1. AbbA BaaB Ga2SSe homobilayer of GaSe-type layers, sequence S-Ga-Ga-Se / Se-Ga-Ga-S from the bottom up, stacking written from the bottom layer up, anion sites capitalized: r²SCAN+rVV10 (remark: not checked against measurements) valence band maximum with respect to the top-side vacuum level, at 0.17 of the Γ→K distance -6.073 eV, VBM weight on layer 1 from the bottom 50 %, VBM weight on layer 2 from the bottom 50 %, conduction band minimum at M relative to the top vacuum level -3.860 eV, fraction of the CBM probability density in layer 1 from the bottom 50 %, fraction of the CBM probability density in layer 2 from the bottom 50 %
2. bilayer of GaSe-type In2SSe (S-In-In-Se from the bottom) in AbbA CbbC stacking, stacking written from the bottom layer up, anion sites capitalized: optB86b-vdW (remark: not checked against measurements) E_v vs. top-surface vacuum level -5.811 eV, CBM vs. vacuum (top surface) -4.695 eV
3. bilayer of GaSe-type Ga2SSe (S-Ga-Ga-Se from the bottom) on PtSe2 in AbC AccA stacking, bottom-up stacking notation, uppercase anions, strained into a commensurate 1×1 cell: r²SCAN+rVV10 (remark: not checked against measurements) valence band maximum with respect to the top-side vacuum level, at 0.21 of the Γ→K distance -5.500 eV, VBM weight on layer 1 from the bottom 73 %, VBM weight on layer 2 from the bottom 27 %, CB minimum w.r.t. the vacuum above the top surface (k at 0.48 of Γ→M) -3.991 eV, fraction of the CBM probability density in layer 1 from the bottom 96 %, fraction of the CBM probability density in layer 2 from the bottom 4 %
4. bilayer of GaSe-type Ga2SeTe (Se-Ga-Ga-Te from the bottom) on SnSe2 in AbC BccB stacking, bottom-up stacking notation, uppercase anions, strained into a commensurate 1×1 cell: rev-vdW-DF2 (remark: not checked against measurements; rough, as the gap is nearly or fully closed) E_v vs. top-surface vacuum level -5.094 eV, CBM vs. vacuum (top surface) -5.057 eV
5. ZrSSe (S-Zr-Se from the bottom) on PtSe2 bilayer with both layers on AbC sites, bottom-up stacking notation, uppercase anions, strained into a commensurate 1×1 cell: rev-vdW-DF2 (remark: not checked against measurements) E_v vs. top-surface vacuum level -5.818 eV, CBM vs. vacuum (top surface) -5.398 eV
6. GaSe-prototype InTe (one layer) over a polar α-In2Se3-prototype Ga2Se3 monolayer, √3×√3 on 2×2 cells, rotated by 30°, the polar layer strained to fit, the polar layer's dipole towards GaSe-type InTe, which lies on its fourfold side: optB86b-vdW (remark: not checked against measurements) E_v vs. top-surface vacuum level -4.865 eV, CBM vs. vacuum (top surface) -4.162 eV
7. parallel heterobilayer of MgCl2 on HfS2 with AbC AbC stacking, bottom-up stacking notation, uppercase anions, strained into a commensurate 1×1 cell: r²SCAN+rVV10 (remark: not checked against measurements) absolute Γ-point VBM position (referenced to the vacuum above) -6.627 eV, VBM weight on layer 1 from the bottom 100 %, VBM weight on layer 2 from the bottom 0.00 %, conduction band minimum at M relative to the top vacuum level -5.031 eV, fraction of the CBM probability density in layer 1 from the bottom 100 %, fraction of the CBM probability density in layer 2 from the bottom 0.00 %
8. 3-layer stack of α-In2Se3-type In2S3 (fourfold side down) in AbBcA BaAcB AbBcA stacking, stacking written from the bottom layer up, anion sites capitalized: DFT (LDA) (remark: not checked against measurements; rough, as the gap is nearly or fully closed) E_v vs. top-surface vacuum level -7.176 eV, CBM vs. vacuum (top surface) -7.219 eV